First-principles data

PET-OMat-S (machine-learned potential) gives HfS2 (Fd-3m) an atomic volume of 23.2 A^3/atom.
r2SCAN gives MgCd₃STe₃ (R3m, No. 160) a density of 4.997 g/cm^3, an average nearest-neighbor distance of 2.712 Å, an a-axis lattice constant of 4.501 Å, a c-axis length of 44.13 Å and a mean distance between the magnesium site and the 4 closest atoms of 2.777 Å.